Computed values

H/Si(001)-(2×1), reaction SiHCl(g) + H* → SiH2Cl* (insertion in a surface bond) at a surface Si atom, lateral cell area of 2.36 nm² | RPBE//r²SCAN+rVV10 (remark: not checked against measurements) | adsorption energy of the reactant before it reacts (negative values mean binding) -0.11 eV | E_rxn (product vs. separated reactants) -1.86 eV
amorphous SiO2 surface with a coverage of 4.1 OH/nm², etch step (*O)2SiF2 + CHF3(g) → (*O)SiF3 + *OCHF2 (CHF3 breaking the Si-O back bond; once the site has reacted with 1 HF), at the Si atom initially bonded to two F (1.57, 1.58 Å) and two O (1.60, 1.61 Å), 1.61 Å bond cleaved, 1.45 nm² surface cell | r²SCAN+rVV10 (remark: not checked against measurements; one patch of a glass that a learned potential made; one site of one small amorphous model; the surface is metastable, as it has a lower form) | ΔE_ads prior to reaction (< 0 when bound) -0.41 eV | energy of reaction (infinitely separated reactants to product) -0.43 eV | energy of reaction from isolated reactants to product at the most favorable site sampled -0.62 eV